First-principles data

triclinic CuAg3Hg2Sn2S4Se4 [P1, No. 1]; LC-ωPBE (remark: doubtful: it includes the strain energy of another functional's geometry); alloy formation enthalpy from the P1 parent compounds Cu2HgSnS2Se2 and Ag2HgSnS2Se2: 10.35 meV/atom